Calculations on an interstitial carbon atom paired with a substitutional phosphorus atom on the ruthenium site in hexagonal Ru (ruthenium) in P63/mmc (periodic simulation cell of 96 sites) with DFT-r2SCAN yield a pair separation r(C–P) for the most stable structure identified of 1.74 Å.